Calculated properties

Hg3ZnCl8 (R-3m); r2SCAN+rVV10; average volume per atom: 24 Å³/atom
Ti6Pd5Al (Immm); r2SCAN meta-GGA; average volume per atom: 16 Å³/atom